According to PBE0-D3(BJ), gaseous [ZrBr4]2 has a shortest Zr-Br distance (centre to ligand) of 2.452 Å, a longest Zr-Br distance (centre to ligand) of 2.786 Å, an intrinsic atomic orbital charge on the central Zr of 1.06 e, a Bader charge on the central Zr of 2.23 e and a distance between the two central atoms of 4.129 Å.